DFT results

Compound	Space group	System	Functional	WF [eV]
(11-20)-oriented hexagonal calcium niobium boride CaNbB4 surface	P6/mmm	6.2 Å thick film	HSE12s	3.63